Computed values

- Tm6Ni2Sn (Immm): r2SCAN hyperbolic window width ΔE 0.00 eV, chroma √(a*² + b*²) 4, L* 77, color coordinate a* 1, b* 4, minimum plasma frequency over polarization directions 1.55 eV